According to LDA, a (10-11)-oriented surface of Y2Pd6B (R-3m, rhombohedral) (film thickness 9.7 Å) has a work function of 4.73 eV.

At the HSE06 level, a (1 0 0)-oriented surface of NbRuAu (Cmcm, orthorhombic) (film thickness 4.6 Å) shows a work function of 4.30 eV.